Calculated properties

Crystal  Space group  System  Theory  Result
GdCo2Ge2  I4/mmm  (104) surface  r²SCAN  surface energy σ 1.36 J m-2
Nd2Rh3Al9 intermetallic  Cmcm, #63  (010)-oriented surface  r²SCAN  vacuum work function 3.41 eV